Simulation summary

According to r2SCAN, one impact of a neutral 50 eV Ar atom on H-saturated Si(111) (one H per top Si) after 5.2 nm⁻² of exchange, Cl replacing H (incident along the normal, on a line that passes 1.16 Å from Cl 2.0 Å above the top and 1.16 Å from Si 0.1 Å below the top, slab at 0 K, at the moment of the greatest force on the projectile) (remark: not checked against measurements; one trajectory, not a mean) has a relative potential energy (reference: substrate at rest, projectile far from the surface) of 13.43 eV.
At the PBEsol on r²SCAN geometries level, one impact of a neutral 50 eV Ar atom on β-Si3N4(0001) with 6.0 NH2/nm² and 6.0 NH/nm² after substituting Cl for 6.0 NH2/nm² (incident along the normal, on a line that passes 0.08 Å from H 0.7 Å above the top and 0.49 Å from N 0.1 Å below the top, slab at 0 K, at the moment of the greatest force on the projectile) (remark: not checked against measurements; one trajectory, not a mean) shows a relative potential energy (reference: substrate at rest, projectile far from the surface) of 17.19 eV.